SiO₂(101) (α-cristobalite, 4.9 NH₂/nm²), band of the Si-N stretch of NH2 bonded to Si (3 modes per cell) at the reacting site before the step N-H* + Hf(NEtMe)4 → N-Hf(NEtMe)3* + HNEtMe, 1.6 nm² supercell; rev-vdW-DF2 (remark: one of several forms of this termination); average bond length for the stretching mode 1.719 Å